We ran r2SCAN+SOC on a neutral B interstitial in Pd2Au [I4/mmm] (27-atom cell) and found that its electronic density of states near the Fermi level (within about 0.4 eV) is 0.878 states/eV per atom.

We ran r²SCAN on a slab model of the (10-10) surface of intermetallic LaPtPdIn (about 8 Å thick, with Lu for the outermost La) and found that its work function is 3.9 eV.

When a (100)-oriented surface of zirconium cobalt phosphide ZrCo2P2 [I4/mmm, #139] (5.5 Å film) is calculated with MACE-MPA-0 (machine-learned potential), the surface energy γ is 1.6 J m-2.

When neutral Se on the Pb site in MgPb2S2Se [P-3m1, #164] (24-atom cell, from the pure elements) is calculated with LDA (remark: doubtful: it includes the strain energy of another functional's geometry), the E_form is 2.1 eV.

When a Fe substitutional on In (site 2 of 2) in yttrium indium nitride Y9In3N2 [P-3m1, #164] (1 in 6) is calculated with GGA-PBEsol, the ΔE_sub is 2.8 eV.

When a (001)-oriented surface of intermetallic YNi4Sn6 [I-42m, #121] (9.3 Å film) is calculated with r²SCAN, the work function is 4.6 eV.

When the (100) surface of Sr2CuWO6 [I4/m] (8.0 Å film) is calculated with HSE, the ionization potential is 6.2 eV.

When a (100)-oriented surface of tantalum niobium carbide TaNb2C3 [P4/nmm, #129] (4.7 Å film) is calculated with SG4, the electronic density of states near the Fermi level (within about 0.2 eV) is 0.630 states/eV per atom.

When CsRbKCdF5 [Imm2, #44] is calculated with GGA-PBEsol, the conduction-band effective mass is 0.51 m0.

We ran GGA-PBEsol on neutral interstitial Li in yttrium aluminum oxide Y3AlO6 [R-3, #148] (40-atom cell) (remark: doubtful: the moment doesn't fit the electron count, so bands are partly filled on this k-mesh) and found that its total magnetic moment per cell is 0.534 Bohr magnetons and its largest local magnetic moment (spin contribution) is 0.017 Bohr magnetons.

When a Nb substitutional on Ta in intermetallic Ta2Pt9Al [P4/mmm, #123] (1 in 4) is calculated with AM05, the electronic density of states near the Fermi level (within about 0.4 eV) is 0.668 states/eV per atom.

When neutral Hf on the Zr site in Hf3ZrSb2As2 [P3m1, #156] (32-atom cell) is calculated with r2SCAN+D3(BJ)-ATM+SOC, the electronic density of states near the Fermi level (within about 0.4 eV) is 0.273 states/eV per atom.

We ran GGA-PBEsol on the rubidium magnesium arsenide RbMg4As3 [P4/mmm, #123] and found that its average volume per atom is 26 Å^3/atom.

We ran HSE on a Hf substitutional on Mo in layered hexagonal MgMoN2 (25% Hf) and found that its calculated energy gap between occupied and unoccupied states is 0.065 eV.

When a (110)-oriented surface of ruthenium palladium phosphide RuPdP [F-43m, #216] (3.9 Å film) is calculated with MACE-MPA-0 (machine-learned potential), the surface energy γ is 1.3 J m-2.

We ran r²SCAN on a Mg substitutional on Ca (next to 8 Au, 4 Bi and 2 Ca) in intermetallic Ca2Au3Bi [P6/mmm, #191] (12.5% Mg) (remark: doubtful: the k-mesh, or the interpolation on it, may be too coarse) and found that its relative change in mean atomic volume is -0.980 %.

When Li substituting for Na (site 2 of 3) in Na2PdO3 [C2/m] (1 in 12) is calculated with HSE, the calculated largest Eg near the Fermi energy is 2.816 eV and the calculated energy gap between occupied and unoccupied states is 2.816 eV.

We ran PBEsol+DMFT on a (001)-oriented surface of intermetallic IrCo2 [C2/m, #12] (17.5 Å film) and found that its calculated VBM–CBM gap is 0.0 eV.

When a Bi substitutional on Te (site 2 of 3) in Cd5ZnSe3Te3 [P3m1, #156] (1 in 9) is calculated with r²SCAN (remark: doubtful: the moment doesn't fit the electron count, so bands are partly filled on this k-mesh), the total magnetic moment per cell is 0.540 Bohr magnetons and the largest local magnetic moment (spin contribution) is 0.101 Bohr magnetons.

When a neutral native O interstitial in RaB2PbO6 [R-3, #148] (40-atom cell) is calculated with r2SCAN-L, the total magnetic moment per cell is 2 Bohr magnetons and the largest local magnetic moment (spin contribution) is 0.845 Bohr magnetons.

When Al5NAs3Sb [Cm, #8] is calculated with BEEF-vdW, the calculated energy gap between occupied and unoccupied states is 0.000 eV.

When P substituting for O (5-fold site) in orthorhombic CaTiO3 [Pnma] (1 in 24) is calculated with r²SCAN, the total magnetic moment per cell is 1 Bohr magnetons and the largest local magnetic moment (spin contribution) is 0.430 Bohr magnetons.

We ran SCAN+rVV10 on a (100)-oriented surface of strontium indium phosphide SrInP [Pnma, #62] (7.4 Å film) and found that its calculated VBM–CBM gap is 0.0 eV.

When the (110) surface of V2Ir3Al [P4/mmm] (3.9 Å film) is calculated with rMS-RPBEl, the electronic density of states near the Fermi level (within about 0.2 eV) is 1.119 states/eV per atom.

We ran r²SCAN on a slab model of the (100) surface of intermetallic ScHfCu (about 8 Å thick, with Ni for the outermost Cu) and found that its electronic density of states near the Fermi level (within about 0.2 eV) is 0.892 states/eV per atom, its spin polarization near EF is 3.08 % and its largest local magnetic moment (spin contribution) is 0.407 Bohr magnetons.

We ran HSE on the scandium tungsten carbide Sc2W2C3 [C2/m, #12] (remark: doubtful: it includes the strain energy of another functional's geometry) and found that its heat of formation is -0.5 eV atom⁻¹.

When intermetallic SrIrZn2 [R-3m, #166] is calculated with GGA-PBEsol (remark: without LO-TO splitting), the maximum zone-center phonon frequency (no LO-TO splitting) is 211 cm-1.

We ran B3LYP on CaCu3Si4O12 [Im-3, #204] and found that its modulus of rigidity (Hill average) is 177.2 GPa, its aggregate Young's modulus Y (VRH) is 433.6 GPa, its C11 is 472.7 GPa, its C12 is 155.4 GPa, its C44 is 190.8 GPa and its largest local magnetic moment (spin contribution) is 0.728 Bohr magnetons.

We ran r²SCAN on intermetallic Zr8In4Al3Ga [I4/mmm, #139] and found that its electronic density of states near the Fermi level (within about 0.4 eV) is 0.583 states/eV per atom and its mixing energy relative to Zr2InAl and Zr2InGa in the P4/mmm structure is 1.877 meV per atom.

When intermetallic Sr4Ca6Pd3Ir [P1, #1] is calculated with HSE (remark: doubtful: it includes the strain energy of another functional's geometry), the heat of formation is -0.4 eV atom⁻¹.

We ran PBEsol+DMFT on a (010) film of MnIr5 (about 11 Å thick) and found that its largest persistent d-electron local moment in the paramagnet is 1.875 Bohr magnetons and its largest equal-time local magnetic moment of any d shell is 2.652 Bohr magnetons.

We ran LDA on CsBr2F [P4/mmm, #123] and found that its conduction-band effective mass is 0.38 m0.